First-principles data

## RhSbS3 [Pnma], Sb on the S site, site 4c at 0.5 0.25 0.6, in the growth that favours it most
r2SCAN with HSE06 band edges results
charge-state 0 formation energy (EF at the VB maximum): 2.10 eV
charge-state -1 formation energy (EF at the VB maximum): 2.12 eV

## gallium orthoniobate [P2/c], neutral Ga vacancy, Ga-rich
r2SCAN meta-GGA results
formation energy: 9.1 eV

## barium pentatitanate [P21/c], excess electron self-trapped as a small polaron
r2SCAN meta-GGA results
stabilisation energy of the self-trapped state: 0.36 eV
level position below the CBM: 1.08 eV
strain energy of the distorted lattice: 0.72 eV

## ordered Ba0.5Ca0.5Te2 [P4/nbm], excess electron self-trapped as a small polaron
r2SCAN+rVV10 results
remark: no self-trapped carrier was found
stabilisation energy of the self-trapped state: 0.00 eV